DFT results

UCuGa in P63/mmc was studied in MACE-MPA-0 (machine-learned potential), where its volume equals 18 Å³ per atom.
Within SevenNet-l3i5 (machine-learned potential), LuSeO₃F in P2₁/m, no. 11 is found to have a volume of 16 Å³ per atom.
CaMnCl₄ in P2/m, no. 10 was studied in r2SCAN+rVV10, where its volume equals 25 Å³ per atom.
Al₂Te₂S₃ in C2/m, no. 12 was studied in rev-vdW-DF2, where its volume equals 26 Å³ per atom.